Relaxed structures from a DFT study of the reaction O-AlMeCl* + N2O → O-AlCl(OMe)* + N2 (oxidant's insertion; following O-H* + AlMe2Cl → O-AlMeCl* + CH4; the grafted Al is bonded to one O and two OH of the surface) on hydroxylated α-Al2O3(0001), with 15.3 bridging OH per nm²

They can include metastable forms, forms that only their symmetry keeps from distorting, and reference structures, such as a clean host or a free molecule. Many lattices were held, and may come from another functional. Learned potentials proposed many of the starting structures, and made any amorphous part.

A slab (50 Al, 1 C, 1 Cl, 23 H, 2 N and 85 O atoms), relaxed in r2SCAN+rVV10 with the first 35 atoms held:
162
Lattice="12.5758 0 0 -6.2879 10.891 0 0 0 22.5" pbc="T T F"
Al 0.001 0 6
Al 8.085 1.556 6
Al 3.594 3.112 6
Al -0.897 4.668 6
Al 7.187 6.224 6
Al 2.696 7.78 6
Al -1.796 9.335 6
O 11.002 0.59 6.137
O 1.299 1.069 6.137
O 3.871 1.453 6.137
O 6.511 2.146 6.137
O 9.383 2.625 6.137
O -0.621 3.009 6.137
O 2.019 3.702 6.137
O 4.892 4.181 6.137
O 7.464 4.565 6.137
O -2.472 5.258 6.137
O 0.401 5.737 6.137
O 2.972 6.121 6.137
O 5.612 6.814 6.137
O -4.091 7.293 6.137
O -1.519 7.677 6.137
O 1.121 8.369 6.137
O 3.994 8.848 6.137
O 6.565 9.233 6.137
O -3.37 9.925 6.137
O -0.498 10.404 6.137
O 2.074 10.788 6.137
Al 5.39 1.038 7.002
Al 0.899 2.594 7.002
Al 8.984 4.149 7.002
Al 4.492 5.705 7.002
Al 0.001 7.261 7.002
Al -4.49 8.817 7.002
Al 3.594 10.373 7.002
Al 2.695 0.52 7.278
Al 10.781 2.076 7.28
Al 6.288 3.63 7.277
Al 1.796 5.185 7.279
Al -2.692 6.742 7.28
Al 5.391 8.301 7.277
Al 0.897 9.854 7.277
O 4.276 0.061 8.276
O 6.789 0.554 8.27
O 9.599 0.933 8.277
O -0.216 1.625 8.278
O 2.295 2.117 8.274
O 5.106 2.487 8.273
O 7.867 3.183 8.285
O 10.379 3.672 8.278
O 0.615 4.045 8.278
O 3.378 4.736 8.279
O 5.891 5.232 8.278
O 8.695 5.597 8.285
O -1.114 6.288 8.281
O 1.398 6.78 8.275
O 4.21 7.157 8.28
O 6.967 7.847 8.283
O -3.095 8.336 8.277
O -0.282 8.708 8.275
O 2.483 9.403 8.278
O 4.993 9.896 8.279
O -4.772 10.268 8.275
Al 0.007 0.008 9.148
Al 8.085 1.548 9.146
Al 7.185 6.227 9.148
Al 2.691 7.779 9.137
Al 3.593 3.106 9.153
Al -0.895 4.666 9.157
Al -1.791 9.328 9.153
Al 5.377 1.024 9.6
Al 0.9 2.603 9.614
Al 8.979 4.151 9.611
Al 4.478 5.707 9.604
Al -0.002 7.254 9.613
Al -4.483 8.823 9.602
Al 3.594 10.379 9.608
O 3.864 1.678 10.445
O 6.702 2.013 10.434
O 4.714 4.083 10.443
O 1.308 8.266 10.449
O 6.572 9.468 10.448
O 8.366 0.12 10.463
O 11.187 0.482 10.466
O 1.114 0.97 10.464
O 9.193 2.521 10.464
O -0.625 3.236 10.463
O 2.21 3.596 10.465
O 7.432 4.795 10.487
O -2.294 5.147 10.467
O 0.219 5.628 10.472
O 2.97 6.354 10.464
O 5.783 6.698 10.488
O 8.294 7.182 10.455
O -1.522 7.898 10.461
O 3.817 8.742 10.467
O -3.184 9.813 10.464
O -0.682 10.293 10.459
Al 6.272 3.575 11.313
Al 5.416 8.323 11.348
Al 2.704 0.524 11.394
Al 10.78 2.082 11.394
Al 1.819 5.175 11.432
Al -2.693 6.74 11.394
Al 0.903 9.856 11.39
Al -0.021 0.034 11.718
Al 8.064 1.585 11.72
Al 3.566 3.149 11.732
Al -0.914 4.693 11.726
Al 7.171 6.26 11.717
Al 2.663 7.792 11.682
Al -1.815 9.355 11.722
O 5.136 2.679 12.498
O 6.94 0.45 12.592
H 4.823 0.605 12.644
O 9.598 1.115 12.57
O -0.43 1.545 12.625
O 2.458 1.994 12.608
O 7.632 3.146 12.575
O -2.056 3.566 12.595
H 8.4 3.746 12.598
O 0.616 4.213 12.576
O 3.201 4.669 12.605
O 8.687 5.771 12.57
O -1.329 6.213 12.622
O 1.542 6.685 12.586
H -0.579 6.834 12.644
O 4.238 7.311 12.614
O 6.78 7.798 12.584
O -2.95 8.225 12.597
H 7.531 8.421 12.59
O -0.27 8.884 12.562
O 2.293 9.305 12.614
O 5.143 9.767 12.598
H 3.026 9.946 12.633
O -4.774 10.44 12.569
O -2.215 10.876 12.615
H 0.32 2.165 12.659
O 5.998 5.237 12.786
H 5.285 2.856 13.447
H -2.603 7.947 13.449
H 4.231 7.876 13.4
H 5.557 9.52 13.434
H 7.267 0.214 13.464
H 9.774 1.337 13.485
H 2.84 1.76 13.46
H -1.71 3.308 13.454
H 0.811 4.407 13.493
H 6.494 4.73 13.456
H 8.835 6.006 13.489
H 1.799 6.527 13.501
H -0.108 9.12 13.476
H -4.622 10.733 13.47
Al 4.304 5.543 13.633
H 3.008 7.52 14.997
Cl 5.083 3.938 15.202
C 3.529 6.566 15.173
N 8.076 7.216 15.35
N 7.246 7.977 15.357
O 6.383 8.784 15.375
H 2.817 5.903 15.683
H 4.29 6.77 15.935

A slab (50 Al, 1 C, 1 Cl, 23 H, 2 N and 85 O atoms), relaxed in r2SCAN+rVV10 with the first 35 atoms held:
162
Lattice="12.5758 0 0 -6.2879 10.891 0 0 0 22.5" pbc="T T F"
Al 0.001 0 6
Al 8.085 1.556 6
Al 3.594 3.112 6
Al -0.897 4.668 6
Al 7.187 6.224 6
Al 2.696 7.78 6
Al -1.796 9.335 6
O 11.002 0.59 6.137
O 1.299 1.069 6.137
O 3.871 1.453 6.137
O 6.511 2.146 6.137
O 9.383 2.625 6.137
O -0.621 3.009 6.137
O 2.019 3.702 6.137
O 4.892 4.181 6.137
O 7.464 4.565 6.137
O -2.472 5.258 6.137
O 0.401 5.737 6.137
O 2.972 6.121 6.137
O 5.612 6.814 6.137
O -4.091 7.293 6.137
O -1.519 7.677 6.137
O 1.121 8.369 6.137
O 3.994 8.848 6.137
O 6.565 9.233 6.137
O -3.37 9.925 6.137
O -0.498 10.404 6.137
O 2.074 10.788 6.137
Al 5.39 1.038 7.002
Al 0.899 2.594 7.002
Al 8.984 4.149 7.002
Al 4.492 5.705 7.002
Al 0.001 7.261 7.002
Al -4.49 8.817 7.002
Al 3.594 10.373 7.002
Al 2.695 0.52 7.279
Al 10.781 2.076 7.281
Al 6.288 3.63 7.277
Al 1.796 5.185 7.279
Al -2.692 6.742 7.28
Al 5.39 8.301 7.277
Al 0.897 9.854 7.277
O 4.276 0.062 8.277
O 6.789 0.555 8.27
O 9.599 0.933 8.277
O -0.216 1.625 8.279
O 2.295 2.116 8.274
O 5.106 2.487 8.273
O 7.867 3.183 8.285
O 10.379 3.672 8.279
O 0.615 4.044 8.278
O 3.378 4.735 8.277
O 5.89 5.232 8.278
O 8.695 5.598 8.284
O -1.114 6.288 8.281
O 1.398 6.78 8.273
O 4.21 7.157 8.278
O 6.967 7.847 8.283
O -3.095 8.337 8.277
O -0.283 8.708 8.274
O 2.484 9.403 8.277
O 4.992 9.896 8.279
O -4.773 10.268 8.276
Al 0.005 0.007 9.149
Al 8.086 1.549 9.147
Al 7.184 6.227 9.145
Al 2.692 7.778 9.136
Al 3.591 3.107 9.152
Al -0.894 4.666 9.157
Al -1.791 9.328 9.153
Al 5.378 1.026 9.6
Al 0.899 2.601 9.614
Al 8.98 4.152 9.611
Al 4.478 5.707 9.603
Al -0.001 7.254 9.612
Al -4.485 8.824 9.603
Al 3.594 10.377 9.61
O 3.866 1.677 10.449
O 6.7 2.017 10.438
O 4.715 4.08 10.442
O 1.308 8.267 10.443
O 8.365 0.123 10.461
O 11.186 0.481 10.468
O 1.113 0.967 10.465
O 9.192 2.523 10.464
O -0.624 3.236 10.464
O 2.208 3.594 10.465
O 7.436 4.798 10.483
O -2.292 5.148 10.467
O 0.22 5.63 10.473
O 2.969 6.351 10.458
O 5.782 6.701 10.487
O 8.296 7.185 10.457
O -1.521 7.899 10.459
O 3.816 8.739 10.469
O 6.569 9.467 10.451
O -3.183 9.812 10.465
O -0.682 10.294 10.459
Al 6.273 3.583 11.315
Al 2.703 0.52 11.393
Al 10.779 2.082 11.395
Al 1.817 5.177 11.44
Al -2.688 6.741 11.392
Al 5.412 8.322 11.357
Al 0.904 9.856 11.387
Al -0.02 0.034 11.721
Al 8.062 1.586 11.721
Al 3.564 3.14 11.726
Al -0.913 4.692 11.726
Al 7.177 6.27 11.711
Al 2.654 7.787 11.679
Al -1.812 9.354 11.723
O 5.134 2.684 12.514
O 6.939 0.45 12.593
H 4.824 0.602 12.647
O 9.596 1.115 12.569
O -0.431 1.544 12.628
O 2.453 1.988 12.604
O 7.631 3.147 12.579
O -2.058 3.566 12.595
H 8.401 3.745 12.601
O 0.613 4.214 12.587
O 3.202 4.655 12.595
O 8.688 5.772 12.569
O -1.326 6.212 12.624
O 1.558 6.679 12.603
H -0.568 6.823 12.649
O 4.236 7.303 12.619
O 6.769 7.794 12.594
O -2.943 8.222 12.6
H 7.517 8.418 12.625
O -0.265 8.882 12.555
O 2.293 9.305 12.606
O 5.137 9.769 12.598
H 3.029 9.941 12.63
O -4.773 10.433 12.567
O -2.215 10.875 12.618
H 0.317 2.168 12.668
O 5.994 5.23 12.747
H 6.488 4.75 13.437
H 4.137 7.815 13.443
H -2.578 7.94 13.444
H 5.538 9.497 13.429
H 7.273 0.2 13.459
H 9.774 1.336 13.484
H 2.827 1.75 13.457
H 5.289 2.874 13.453
H -1.707 3.308 13.452
H 0.792 4.484 13.489
H 8.851 6.002 13.485
H 1.924 6.569 13.502
H -0.081 9.084 13.473
H -4.603 10.698 13.472
Al 4.297 5.564 13.581
O 3.412 6.574 14.751
Cl 5.091 4.134 15.217
N 8.078 7.183 15.425
N 7.329 7.912 15.76
C 3.061 6.353 16.096
H 2.557 5.387 16.238
H 2.383 7.15 16.424
H 3.94 6.356 16.749

A slab (50 Al, 1 C, 1 Cl, 23 H, 2 N and 85 O atoms), relaxed in r2SCAN+rVV10 with the first 35 atoms held:
162
Lattice="12.5758 0 0 -6.2879 10.891 0 0 0 22.5" pbc="T T F"
Al 0.001 0 6
Al 8.085 1.556 6
Al 3.594 3.112 6
Al -0.897 4.668 6
Al 7.187 6.224 6
Al 2.696 7.78 6
Al -1.796 9.335 6
O 11.002 0.59 6.137
O 1.299 1.069 6.137
O 3.871 1.453 6.137
O 6.511 2.146 6.137
O 9.383 2.625 6.137
O -0.621 3.009 6.137
O 2.019 3.702 6.137
O 4.892 4.181 6.137
O 7.464 4.565 6.137
O -2.472 5.258 6.137
O 0.401 5.737 6.137
O 2.972 6.121 6.137
O 5.612 6.814 6.137
O -4.091 7.293 6.137
O -1.519 7.677 6.137
O 1.121 8.369 6.137
O 3.994 8.848 6.137
O 6.565 9.233 6.137
O -3.37 9.925 6.137
O -0.498 10.404 6.137
O 2.074 10.788 6.137
Al 5.39 1.038 7.002
Al 0.899 2.594 7.002
Al 8.984 4.149 7.002
Al 4.492 5.705 7.002
Al 0.001 7.261 7.002
Al -4.49 8.817 7.002
Al 3.594 10.373 7.002
Al 2.696 0.52 7.279
Al 10.781 2.076 7.28
Al 6.288 3.63 7.278
Al 1.796 5.185 7.28
Al -2.692 6.742 7.281
Al 5.391 8.301 7.277
Al 0.897 9.854 7.277
O 4.277 0.061 8.276
O 6.789 0.554 8.269
O 9.599 0.933 8.276
O -0.216 1.626 8.278
O 2.295 2.117 8.273
O 5.106 2.487 8.273
O 7.867 3.183 8.285
O 10.379 3.672 8.278
O 0.616 4.045 8.278
O 3.378 4.736 8.278
O 5.891 5.232 8.278
O 8.695 5.597 8.285
O -1.114 6.288 8.281
O 1.398 6.78 8.274
O 4.21 7.157 8.28
O 6.967 7.847 8.283
O -3.094 8.336 8.277
O -0.282 8.708 8.275
O 2.483 9.403 8.277
O 4.993 9.897 8.278
O -4.772 10.268 8.274
Al 0.006 0.008 9.147
Al 8.085 1.548 9.146
Al 7.184 6.227 9.148
Al 2.692 7.78 9.137
Al 3.592 3.107 9.153
Al -0.895 4.665 9.157
Al -1.791 9.329 9.153
Al 5.377 1.025 9.6
Al 0.9 2.603 9.614
Al 8.979 4.151 9.612
Al 4.478 5.707 9.604
Al -0.001 7.254 9.613
Al -4.483 8.823 9.602
Al 3.595 10.379 9.608
O 3.863 1.679 10.445
O 6.704 2.013 10.433
O 4.715 4.084 10.443
O 1.309 8.266 10.449
O 6.571 9.468 10.447
O 8.366 0.12 10.462
O 11.187 0.482 10.465
O 1.114 0.969 10.463
O 9.193 2.522 10.463
O -0.624 3.237 10.462
O 2.211 3.597 10.466
O 7.432 4.795 10.488
O -2.293 5.148 10.466
O 0.22 5.628 10.473
O 2.97 6.354 10.463
O 5.784 6.697 10.488
O 8.294 7.183 10.457
O -1.521 7.899 10.461
O 3.817 8.742 10.465
O -3.184 9.813 10.465
O -0.682 10.294 10.459
Al 6.273 3.573 11.312
Al 5.415 8.322 11.348
Al 2.704 0.526 11.396
Al 10.781 2.082 11.393
Al 1.82 5.176 11.433
Al -2.692 6.741 11.392
Al 0.904 9.856 11.39
Al 12.555 0.034 11.716
Al 8.065 1.585 11.72
Al 3.567 3.15 11.732
Al -0.913 4.694 11.726
Al 7.172 6.26 11.72
Al 2.664 7.792 11.682
Al -1.815 9.356 11.722
O 5.137 2.678 12.495
O 6.942 0.45 12.591
H 4.82 0.611 12.645
O 9.599 1.114 12.569
O -0.43 1.545 12.624
O 2.456 1.997 12.607
O 7.633 3.145 12.575
O -2.056 3.566 12.594
H 8.402 3.744 12.597
O 0.617 4.214 12.576
O 3.202 4.672 12.608
O 8.69 5.769 12.567
O -1.329 6.214 12.623
O 1.543 6.686 12.588
H -0.578 6.833 12.644
O 4.238 7.31 12.61
O 6.777 7.798 12.586
O -2.948 8.224 12.599
H 7.527 8.423 12.589
O -0.27 8.885 12.562
O 2.294 9.305 12.613
O 5.142 9.767 12.597
H 3.027 9.946 12.635
O -4.774 10.44 12.567
O -2.215 10.877 12.616
H 0.321 2.164 12.658
O 6.002 5.235 12.794
H 5.28 2.853 13.446
H -2.59 7.94 13.445
H 4.235 7.874 13.396
H 5.557 9.527 13.434
H 7.267 0.214 13.464
H 9.776 1.336 13.484
H 2.829 1.769 13.465
H -1.711 3.308 13.453
H 0.815 4.403 13.494
H 6.5 4.721 13.457
H 8.847 5.996 13.487
H 1.803 6.527 13.501
H -0.107 9.123 13.476
H -4.627 10.72 13.472
Al 4.313 5.538 13.636
H 3.048 7.523 15.007
Cl 5.054 3.905 15.195
C 3.607 6.592 15.187
N 7.295 8.057 15.344
O 6.558 8.981 15.331
N 8.001 7.18 15.368
H 2.961 5.94 15.789
H 4.425 6.855 15.871

A slab (50 Al, 1 C, 1 Cl, 23 H, 2 N and 85 O atoms), relaxed in r2SCAN+rVV10 with the first 35 atoms held:
162
Lattice="12.5758 0 0 -6.2879 10.891 0 0 0 22.5" pbc="T T F"
Al 0.001 0 6
Al 8.085 1.556 6
Al 3.594 3.112 6
Al -0.897 4.668 6
Al 7.187 6.224 6
Al 2.696 7.78 6
Al -1.796 9.335 6
O 11.002 0.59 6.137
O 1.299 1.069 6.137
O 3.871 1.453 6.137
O 6.511 2.146 6.137
O 9.383 2.625 6.137
O -0.621 3.009 6.137
O 2.019 3.702 6.137
O 4.892 4.181 6.137
O 7.464 4.565 6.137
O -2.472 5.258 6.137
O 0.401 5.737 6.137
O 2.972 6.121 6.137
O 5.612 6.814 6.137
O -4.091 7.293 6.137
O -1.519 7.677 6.137
O 1.121 8.369 6.137
O 3.994 8.848 6.137
O 6.565 9.233 6.137
O -3.37 9.925 6.137
O -0.498 10.404 6.137
O 2.074 10.788 6.137
Al 5.39 1.038 7.002
Al 0.899 2.594 7.002
Al 8.984 4.149 7.002
Al 4.492 5.705 7.002
Al 0.001 7.261 7.002
Al -4.49 8.817 7.002
Al 3.594 10.373 7.002
Al 2.696 0.52 7.279
Al 10.781 2.076 7.28
Al 6.288 3.63 7.277
Al 1.797 5.185 7.28
Al -2.692 6.742 7.281
Al 5.39 8.301 7.277
Al 0.897 9.854 7.277
O 4.277 0.061 8.277
O 6.789 0.554 8.269
O 9.599 0.933 8.276
O -0.216 1.626 8.278
O 2.295 2.117 8.274
O 5.106 2.487 8.272
O 7.867 3.183 8.284
O 10.38 3.672 8.278
O 0.616 4.045 8.278
O 3.378 4.736 8.279
O 5.891 5.232 8.277
O 8.695 5.597 8.285
O -1.114 6.288 8.281
O 1.398 6.78 8.275
O 4.21 7.157 8.28
O 6.967 7.847 8.283
O -3.094 8.336 8.277
O -0.282 8.708 8.275
O 2.483 9.403 8.277
O 4.993 9.896 8.278
O -4.772 10.268 8.274
Al 0.006 0.008 9.148
Al 8.086 1.548 9.145
Al 7.184 6.227 9.148
Al 2.691 7.78 9.137
Al 3.593 3.107 9.153
Al -0.895 4.665 9.157
Al -1.791 9.328 9.153
Al 5.377 1.024 9.6
Al 0.9 2.603 9.614
Al 8.98 4.152 9.611
Al 4.478 5.707 9.604
Al -0.001 7.254 9.613
Al -4.483 8.823 9.602
Al 3.594 10.379 9.608
O 3.864 1.679 10.445
O 6.704 2.013 10.432
O 4.715 4.084 10.443
O 1.309 8.266 10.449
O 6.572 9.468 10.447
O 8.366 0.12 10.462
O 11.187 0.482 10.465
O 1.113 0.969 10.464
O 9.193 2.521 10.463
O -0.624 3.236 10.462
O 2.211 3.597 10.466
O 7.432 4.795 10.487
O -2.293 5.147 10.466
O 0.22 5.628 10.473
O 2.97 6.354 10.464
O 5.784 6.697 10.488
O 8.294 7.183 10.457
O -1.521 7.899 10.461
O 3.817 8.742 10.466
O -3.184 9.813 10.465
O -0.681 10.293 10.459
Al 6.273 3.573 11.309
Al 5.415 8.322 11.348
Al 2.704 0.526 11.394
Al 10.781 2.082 11.393
Al 1.82 5.176 11.433
Al -2.692 6.74 11.393
Al 0.903 9.856 11.39
Al 12.555 0.034 11.717
Al 8.065 1.585 11.719
Al 3.567 3.15 11.733
Al -0.913 4.693 11.727
Al 7.172 6.26 11.718
Al 2.664 7.792 11.683
Al -1.815 9.356 11.722
O 5.138 2.678 12.493
O 6.94 0.451 12.59
H 4.821 0.609 12.644
O 9.598 1.114 12.569
O -0.43 1.545 12.625
O 2.456 1.996 12.607
O 7.634 3.146 12.573
O -2.056 3.565 12.594
H 8.402 3.745 12.594
O 0.617 4.213 12.576
O 3.203 4.671 12.609
O 8.69 5.769 12.567
O -1.329 6.214 12.623
O 1.543 6.686 12.589
H -0.577 6.833 12.643
O 4.238 7.31 12.612
O 6.778 7.798 12.584
O -2.948 8.224 12.6
H 7.527 8.422 12.592
O -0.27 8.885 12.563
O 2.294 9.305 12.613
O 5.142 9.767 12.597
H 3.025 9.947 12.636
O -4.773 10.438 12.566
O -2.215 10.877 12.616
H 0.321 2.164 12.659
O 6.003 5.236 12.792
H 5.285 2.85 13.443
H -2.587 7.938 13.444
H 4.235 7.876 13.397
H 5.555 9.523 13.434
H 7.26 0.22 13.466
H 9.775 1.335 13.484
H 2.831 1.765 13.463
H -1.712 3.307 13.454
H 0.814 4.404 13.495
H 6.501 4.722 13.456
H 8.84 5.991 13.488
H 1.803 6.527 13.502
H -0.107 9.123 13.477
H -4.62 10.716 13.471
Al 4.314 5.535 13.638
H 3.043 7.517 15.011
Cl 5.068 3.905 15.193
C 3.592 6.579 15.188
N 7.892 7.078 15.371
N 7.178 7.95 15.358
O 6.436 8.87 15.359
H 2.928 5.921 15.763
H 4.395 6.824 15.895

A slab (50 Al, 1 C, 1 Cl, 23 H and 85 O atoms), relaxed in r2SCAN+rVV10 with the first 35 atoms held:
160
Lattice="12.5758 0 0 -6.2879 10.891 0 0 0 22.5" pbc="T T F"
Al 0.001 0 6
Al 8.085 1.556 6
Al 3.594 3.112 6
Al -0.897 4.668 6
Al 7.187 6.224 6
Al 2.696 7.78 6
Al -1.796 9.335 6
O 11.002 0.59 6.137
O 1.299 1.069 6.137
O 3.871 1.453 6.137
O 6.511 2.146 6.137
O 9.383 2.625 6.137
O -0.621 3.009 6.137
O 2.019 3.702 6.137
O 4.892 4.181 6.137
O 7.464 4.565 6.137
O -2.472 5.258 6.137
O 0.401 5.737 6.137
O 2.972 6.121 6.137
O 5.612 6.814 6.137
O -4.091 7.293 6.137
O -1.519 7.677 6.137
O 1.121 8.369 6.137
O 3.994 8.848 6.137
O 6.565 9.233 6.137
O -3.37 9.925 6.137
O -0.498 10.404 6.137
O 2.074 10.788 6.137
Al 5.39 1.038 7.002
Al 0.899 2.594 7.002
Al 8.984 4.149 7.002
Al 4.492 5.705 7.002
Al 0.001 7.261 7.002
Al -4.49 8.817 7.002
Al 3.594 10.373 7.002
Al 2.696 0.52 7.278
Al 10.781 2.076 7.281
Al 6.287 3.63 7.277
Al 1.796 5.185 7.279
Al -2.692 6.742 7.28
Al 5.39 8.301 7.277
Al 0.897 9.854 7.277
O 4.277 0.062 8.277
O 6.789 0.555 8.271
O 9.6 0.933 8.277
O -0.216 1.625 8.279
O 2.295 2.115 8.274
O 5.106 2.487 8.273
O 7.867 3.183 8.285
O 10.38 3.672 8.279
O 0.615 4.044 8.278
O 3.378 4.736 8.277
O 5.89 5.232 8.278
O 8.696 5.598 8.284
O -1.114 6.288 8.281
O 1.398 6.78 8.273
O 4.211 7.157 8.278
O 6.967 7.847 8.283
O -3.095 8.336 8.277
O -0.283 8.708 8.274
O 2.484 9.402 8.278
O 4.992 9.896 8.279
O -4.773 10.268 8.275
Al 0.005 0.006 9.15
Al 8.086 1.549 9.147
Al 7.184 6.227 9.145
Al 2.692 7.777 9.136
Al 3.591 3.108 9.151
Al -0.894 4.666 9.157
Al -1.791 9.329 9.151
Al 5.379 1.027 9.6
Al 0.899 2.601 9.614
Al 8.98 4.152 9.611
Al 4.478 5.706 9.603
Al -0.001 7.254 9.612
Al -4.485 8.824 9.604
Al 3.594 10.376 9.61
O 3.866 1.677 10.449
O 6.7 2.018 10.439
O 4.715 4.079 10.441
O 1.308 8.267 10.443
O 8.365 0.122 10.46
O 11.186 0.48 10.469
O 1.112 0.966 10.463
O 9.192 2.523 10.464
O -0.624 3.236 10.464
O 2.207 3.594 10.464
O 7.437 4.798 10.482
O -2.293 5.148 10.467
O 0.219 5.63 10.473
O 2.97 6.351 10.459
O 5.782 6.702 10.488
O 8.296 7.185 10.458
O -1.521 7.899 10.458
O 3.817 8.738 10.471
O 6.57 9.466 10.452
O -3.183 9.813 10.463
O -0.681 10.294 10.458
Al 6.272 3.586 11.319
Al 2.702 0.52 11.392
Al 10.779 2.081 11.394
Al 1.817 5.177 11.44
Al -2.687 6.742 11.391
Al 5.413 8.322 11.36
Al 0.904 9.856 11.386
Al 12.556 0.033 11.721
Al 8.062 1.586 11.721
Al 3.564 3.139 11.725
Al -0.913 4.691 11.725
Al 7.175 6.27 11.71
Al 2.653 7.786 11.679
Al -1.812 9.356 11.72
O 5.133 2.68 12.515
O 6.94 0.449 12.593
H 4.821 0.604 12.647
O 9.596 1.114 12.569
O -0.431 1.544 12.628
O 2.451 1.989 12.601
O 7.632 3.146 12.58
O -2.057 3.564 12.597
H 8.402 3.743 12.601
O 0.611 4.214 12.588
O 3.202 4.653 12.593
O 8.687 5.769 12.569
O -1.328 6.211 12.624
O 1.559 6.678 12.603
H -0.57 6.823 12.649
O 4.235 7.304 12.626
O 6.771 7.79 12.602
O -2.945 8.223 12.597
H 7.521 8.411 12.636
O -0.267 8.881 12.554
O 2.292 9.305 12.606
O 5.14 9.766 12.601
H 3.027 9.943 12.63
O -4.772 10.433 12.564
O -2.216 10.874 12.617
H 0.318 2.166 12.667
O 5.991 5.223 12.735
H -1.695 3.302 13.448
H 6.482 4.753 13.434
H 4.135 7.825 13.444
H -2.579 7.95 13.443
H 5.55 9.49 13.427
H 7.276 0.199 13.457
H 9.772 1.34 13.483
H 2.819 1.754 13.458
H 5.288 2.874 13.454
H 0.789 4.493 13.488
H 8.846 6 13.485
H 1.932 6.568 13.5
H -0.083 9.086 13.471
H -4.597 10.693 13.47
Al 4.293 5.565 13.582
O 3.377 6.556 14.746
Cl 5.109 4.152 15.216
C 2.981 6.291 16.071
H 2.476 5.32 16.163
H 2.287 7.075 16.399
H 3.836 6.277 16.755

A slab (50 Al, 1 C, 1 Cl, 23 H and 85 O atoms), relaxed in r2SCAN+rVV10 with the first 35 atoms held:
160
Lattice="12.5758 0 0 -6.2879 10.891 0 0 0 22.5" pbc="T T F"
Al 0.001 0 6
Al 8.085 1.556 6
Al 3.594 3.112 6
Al -0.897 4.668 6
Al 7.187 6.224 6
Al 2.696 7.78 6
Al -1.796 9.335 6
O 11.002 0.59 6.137
O 1.299 1.069 6.137
O 3.871 1.453 6.137
O 6.511 2.146 6.137
O 9.383 2.625 6.137
O -0.621 3.009 6.137
O 2.019 3.702 6.137
O 4.892 4.181 6.137
O 7.464 4.565 6.137
O -2.472 5.258 6.137
O 0.401 5.737 6.137
O 2.972 6.121 6.137
O 5.612 6.814 6.137
O -4.091 7.293 6.137
O -1.519 7.677 6.137
O 1.121 8.369 6.137
O 3.994 8.848 6.137
O 6.565 9.233 6.137
O -3.37 9.925 6.137
O -0.498 10.404 6.137
O 2.074 10.788 6.137
Al 5.39 1.038 7.002
Al 0.899 2.594 7.002
Al 8.984 4.149 7.002
Al 4.492 5.705 7.002
Al 0.001 7.261 7.002
Al -4.49 8.817 7.002
Al 3.594 10.373 7.002
Al 2.696 0.52 7.279
Al 10.781 2.076 7.281
Al 6.287 3.63 7.278
Al 1.796 5.185 7.279
Al -2.692 6.742 7.28
Al 5.39 8.301 7.277
Al 0.897 9.854 7.277
O 4.276 0.062 8.277
O 6.789 0.555 8.271
O 9.6 0.933 8.277
O -0.216 1.625 8.279
O 2.295 2.115 8.273
O 5.106 2.487 8.272
O 7.867 3.183 8.285
O 10.379 3.673 8.279
O 0.615 4.044 8.278
O 3.378 4.736 8.277
O 5.89 5.232 8.278
O 8.696 5.598 8.284
O -1.114 6.288 8.281
O 1.398 6.78 8.273
O 4.211 7.157 8.278
O 6.967 7.847 8.283
O -3.095 8.336 8.277
O -0.283 8.708 8.274
O 2.484 9.403 8.278
O 4.992 9.896 8.279
O -4.773 10.268 8.275
Al 0.005 0.007 9.15
Al 8.086 1.549 9.147
Al 7.184 6.227 9.146
Al 2.692 7.777 9.136
Al 3.591 3.107 9.151
Al -0.894 4.666 9.158
Al -1.792 9.329 9.152
Al 5.379 1.027 9.6
Al 0.899 2.601 9.614
Al 8.979 4.152 9.611
Al 4.478 5.706 9.603
Al -0.001 7.254 9.612
Al -4.485 8.824 9.604
Al 3.594 10.376 9.61
O 3.866 1.677 10.449
O 6.7 2.018 10.439
O 4.715 4.079 10.44
O 1.309 8.267 10.442
O 8.365 0.123 10.46
O 11.186 0.48 10.469
O 1.112 0.966 10.463
O 9.192 2.523 10.465
O -0.624 3.236 10.465
O 2.207 3.594 10.463
O 7.436 4.798 10.483
O -2.293 5.148 10.468
O 0.219 5.63 10.474
O 2.97 6.351 10.458
O 5.782 6.702 10.488
O 8.296 7.185 10.459
O -1.521 7.899 10.459
O 3.817 8.738 10.471
O 6.57 9.466 10.452
O -3.183 9.813 10.463
O -0.681 10.294 10.458
Al 6.272 3.586 11.319
Al 2.702 0.52 11.392
Al 10.779 2.081 11.394
Al 1.817 5.177 11.439
Al -2.688 6.742 11.392
Al 5.413 8.322 11.36
Al 0.905 9.856 11.386
Al -0.02 0.033 11.721
Al 8.061 1.587 11.721
Al 3.564 3.139 11.725
Al -0.913 4.692 11.726
Al 7.174 6.27 11.711
Al 2.653 7.786 11.678
Al -1.812 9.355 11.721
O 5.132 2.68 12.515
O 6.94 0.45 12.592
H 4.822 0.603 12.647
O 9.596 1.114 12.569
O -0.431 1.544 12.628
O 2.451 1.989 12.6
O 7.632 3.146 12.58
O -2.057 3.564 12.597
H 8.401 3.744 12.602
O 0.612 4.214 12.588
O 3.203 4.654 12.591
O 8.686 5.769 12.569
O -1.327 6.211 12.626
O 1.558 6.679 12.602
H -0.569 6.822 12.65
O 4.236 7.303 12.627
O 6.771 7.79 12.603
O -2.944 8.223 12.598
H 7.522 8.411 12.635
O -0.265 8.881 12.553
O 2.293 9.305 12.605
O 5.14 9.766 12.601
H 3.028 9.943 12.629
O -4.772 10.433 12.564
O -2.216 10.874 12.617
H 0.318 2.166 12.667
O 5.988 5.225 12.737
H -1.695 3.302 13.448
H 6.48 4.755 13.435
H 4.132 7.828 13.441
H -2.579 7.951 13.444
H 5.551 9.49 13.427
H 7.274 0.199 13.458
H 9.772 1.339 13.483
H 2.818 1.755 13.458
H 5.288 2.874 13.453
H 0.793 4.49 13.488
H 8.846 6 13.485
H 1.941 6.571 13.496
H -0.076 9.077 13.471
H -4.597 10.692 13.47
Al 4.286 5.567 13.587
O 3.361 6.561 14.74
Cl 5.108 4.155 15.216
H 1.795 6.176 16.032
C 2.879 6.365 16.047
H 3.364 5.519 16.545
H 3.049 7.265 16.649
